DFT-HSE06 run on Ni₈BC₃ in P422, no. 89 finished: DOS near E_F (about ±0.4 eV) = 0.282 states/eV per atom
DFT-HSE06 run on WRhPtNi in I-4m2, neutral Ni-on-W antisite, 32-atom cell finished: DOS near E_F (about ±0.4 eV) = 0.493 states/eV per atom
DFT-r2SCAN run on TaMoCuAl₈ intermetallic in Cm, no. 8 (remark: doubtful: the average over energy may be far from the value at the Fermi level itself, and can even change the other way) finished: DOS near E_F (about ±0.4 eV) = 0.224 states/eV per atom
DFT (LDA) run on Cu₆BiO₈ (copper bismuth oxide) in Fm3̄m, no. 225, neutral bismuth self-interstitial, 30-atom cell finished: DOS near E_F (about ±0.4 eV) = 0.661 states/eV per atom